| formula | symmetry | case | functional | remark | result |
|---|---|---|---|---|---|
| rock-salt MgO | - | (001) film clamped to the lattice of TiN, space group I4/mmm, pseudocubic axes a ≤ b | DFT-LDA | not checked against measurements; functionals give different space groups | lattice parameter a 4.174 Å; lattice parameter b 4.174 Å; cell parameter along the c axis 4.155 Å; cell volume per formula unit 18.09 Å3 |
| low-cristobalite SiO2(101) with surface fluorine at an areal density of 4.9 nm⁻² | - | Cl atom (bonded to Al) of intact adsorbed AlMe2Cl, coverage 0.61 per nm² | r2SCAN+rVV10 | - | Cl–Al bond length 2.15 Å; vertical offset Δz from the highest non-H atom of the pre-adsorption surface 0.8 Å |
| amorphous-phase InGaZnO4 | - | O atom (bonded to 2 In and 1 Ga; 3.65 Å from the defect) at interstitial H (charge +1; as a hydroxyl; nearest metals Ga at 2.5 Å, In at 2.6 Å, In at 2.8 Å, Zn at 2.8 Å and Ga at 2.8 Å) | HSE06 on r2SCAN geometries | such values missed their lab check; a learned potential made the glass | ¹⁷O NMR quadrupolar coupling parameter C_Q 5.30 MHz |
| the aqueous cleavage of the Si-N bond of SiCl(OH)2-NHSiH3 (a cluster model of nitride with leftover Cl) by HF with H3O⁺ | - | 3 further explicit waters, etchant at 1 mol/L, its parts already together, associative path | ωB97M-V/C-PCM//B3LYP-D4 | this method missed its lab check | free energy of the pre-reaction complex with respect to the isolated reactants at 25 °C 21.5 kJ mol⁻¹; G(TS1) − G(separated reactants) for Si–F formation at 25 °C 38.1 kJ mol⁻¹; ΔG(INT) vs. separated reactants (adduct, 25 °C) -25.5 kJ mol⁻¹; Gibbs energy of the Si–N cleavage transition state (TS2) at 25 °C measured from the reactants at infinite separation 3.5 kJ mol⁻¹; Gibbs free energy of the product complex relative to the separated reactants at 25 °C -73.4 kJ mol⁻¹ |
| cleavage of the Si–Br bond by water, assisted by H3PO4, in the Si(SiH3)3–Br cluster model of halogen-etched silicon in aqueous solution | - | 3 further explicit waters, etchant at 1 mol/L, associative path | ωB97M-V/SMD//B3LYP-D4 | this method missed its lab check; no saddle was found, so a constrained structure stands in for it | G(TS1) − G(separated reactants) for Si–O formation at 25 °C 37.8 kJ mol⁻¹ |
| OH⁻-induced rupture of the Si–Si bond in the model SiGe cluster Si(GeH3)(SiH3)(OH)-SiH3 in water | - | 3 further explicit waters, etchant at 1 mol/L, associative path | B3LYP-D4/C-PCM | this method missed its lab check | increase in Gibbs energy at 25 °C across the pair of points setting the barrier in ωB97M-V 68.1 kJ mol⁻¹ |
| gaseous SeH(SMe) | - | - | PBE0-D3(BJ) | - | dipole moment 1.59 D; HOMO energy, E_HOMO -6.92 eV; calculated HOMO-LUMO energy gap 5.78 eV; zero-point correction 122.6 kJ mol⁻¹; entropy at 298 K and standard pressure 314 J/(mol K); harmonic frequency of the mode with the highest IR intensity 2366 cm-1 |
| amorphous In-Ga-Zn-O (In:Ga:Zn = 1:1:2) | - | O atom (bonded to 1 In, 1 Ga and 1 Zn; 3.27 Å from the defect) at interstitial H (charge -1; as a hydroxyl; nearest metals Zn at 2.3 Å, In at 2.5 Å, In at 2.8 Å, Zn at 2.8 Å and Ga at 3.1 Å) | LAK on r2SCAN geometries | such values missed their lab check; a learned potential made the glass; it may ionize in a larger cell; metals trap two of the electrons, and in HSE06 such forms are almost never as stable as charge +1; includes a lasting rearrangement of the glass | ¹⁷O NMR quadrupolar coupling parameter C_Q -2.70 MHz |
| Al segregant at the Ti-terminated Ru(0001)/TiN(111) coincidence interface | - | one solute atom per 1.01 nm², matched at 16:13 surface cells, rotated by 13.9°, TiN strained by 0.3% and 0.3% | RPBE | the same calculation in r2SCAN missed its lab check; an idealized interface, with no sites tried inside the TiN; the conductor would break within itself first | Rice-Wang change in work of separation per solute atom, solute on the Ru fracture surface (negative if embrittling) -0.65 eV |
| interstitial-type H defect in an electrode/dielectric/electrode stack of Pt(111) and amorphous HfO2 | - | 3.0 Å inside the electrode from interface 1, 9.9×10¹³ per cm² | r2SCAN meta-GGA | one site in one model | nearest-neighbour distance of the H atom (H–Pt) 1.8 Å; Bader charge of the H atom -0.05 e |
| e + RhI(CO)2 → I + Rh(CO)2+ + 2e (dissociative ionization, gas phase) | - | - | r2SCAN-D4//ωB97X-D3(BJ) | not checked against measurements; a ground state's spin is unsure | thermodynamic threshold (T = 0 K) 10.76 eV |
| diamond cubic Si | Fd-3m | interstitial Ir, charge 0, spin 1/2, about Cs symmetry, nucleus: Si with 4 Si at 2.35 to 2.37 Å, 3.8 Å from the atom with the most spin, mean of 2 alike | r2SCAN on HSE06 geometries | the isotropic part lacks core polarization | ²⁹Si isotropic hf coupling (Axx + Ayy + Azz)/3 -17.1 MHz; b(²⁹Si) (A∥ = a + 2b) -2.14 MHz |